DFT results

Compound, Symmetry, Theory, Result
La2Pd4Zn3, Cmce, r²SCAN, nearest neighbours (Pd–Zn) 2.57 Å; nearest neighbours (La–Pd) 2.95 Å
V₂PuBaO₈, "C2/m, No. 12", r²SCAN, nearest neighbours (V–O) 1.65 Å; nearest neighbours (Pu–O) 2.19 Å; nearest neighbours (Ba–O) 2.74 Å
Cu₂Ir₃Mg₃B, "P6̄2m, No. 189", r²SCAN, nearest neighbours (Ir–B) 2.22 Å; nearest neighbours (Mg–Cu) 2.57 Å
PtTe2, P63mc, r2SCAN+rVV10, nearest neighbours (Pt–Te) 2.69 Å
YInO3, R-3c, r²SCAN, nearest neighbours (In–O) 2.14 Å; nearest neighbours (Y–O) 2.17 Å
SrGaO2Cl, C2/m, r²SCAN, nearest neighbours (Ga–O) 1.87 Å; nearest neighbours (Sr–O) 2.42 Å; nearest neighbours (Sr–Cl) 2.97 Å
CoTi₄, "I4/m, No. 87", r²SCAN, nearest neighbours (Ti–Co) 2.59 Å
AgBaSb₂, "P4/nmm, No. 129", r2SCAN+rVV10, nearest neighbours (Ag–Sb) 2.80 Å; nearest neighbours (Sb–Sb) 3.15 Å; nearest neighbours (Ba–Sb) 3.50 Å
rhombohedral CrCl3, R-3, r2SCAN+U+rVV10, nearest neighbours (Cr–Cl) 2.35 Å
Cu₄Sc₃Y, "P4/mmm, No. 123", r²SCAN, nearest neighbours (Sc–Cu) 2.78 Å; nearest neighbours (Y–Cu) 2.93 Å
AgCdFeF6, P42nm, r2SCAN+U, nearest neighbours (Fe–F) 1.94 Å; nearest neighbours (Cd–F) 2.21 Å; nearest neighbours (Ag–F) 2.35 Å
AgCe₂Na₃Se₆, "C2/m, No. 12", r2SCAN+rVV10, nearest neighbours (Ce–Se) 2.85 Å; nearest neighbours (Ag–Se) 2.93 Å; nearest neighbours (Na–Se) 2.95 Å